Computed values

crystal; space group; method; calculated band gap [eV]
ordered Cd₀.₂Zn₀.₈Se₀.₈S₀.₂; Imm2; GW (G0W0 from r2SCAN); 2.57
CdCrBaH₆; P6̄m2; r2SCAN; 0.00